Formula & Symmetry & Method & Mean atomic volume [A^3/atom] \\
\hline
BaThTe2 & P63/mmc & DFT-r2SCAN & 36.3 \\
K2LiVCl6 & Fm-3m & r²SCAN+rVV10 & 23.1 \\